- cristobalite-like GeSe2 [I-42d, tetragonal], interstitial molybdenum (Mo_{i}), with the pure elements as reservoirs: HSE06 (remark: a lower state may be missing; a hybrid suits this metal reservoir poorly; not checked against measurements) defect formation energy at the valence band maximum (q = -2) 5.74 eV, defect formation energy at the valence band maximum (q = -3) 7.67 eV
- metal-insulator-metal stack (monoclinic HfO2(010), W(110) electrodes, O excess of 5.6 atoms/nm²), Hf atom (bonded to 6 O at 2.05 to 2.18 Å and 1 H at 2.21 Å; bonded to the added H; 2.8 Å into the monoclinic HfO2(010) from the electrode's outer plane) at H on O's site (1.8 Å into the monoclinic HfO2(010) from the electrode's outer plane) in a stack: LAK ΔSCF on r²SCAN geometries (remark: atoms' shifts narrowly missed their lab check; one small model of the interface; includes a wider rearrangement of the stack; without the defect, a final state screened by an electron from the metal, up to 1 eV under the poorly screened one; a final state screened by an electron from the metal, up to 1 eV under the poorly screened one; the frozen core made Hf's shifts 21% too large in test molecules) Hf 4f core-level shift (CLS) referenced to the same atom in the defect-free cell -0.65 eV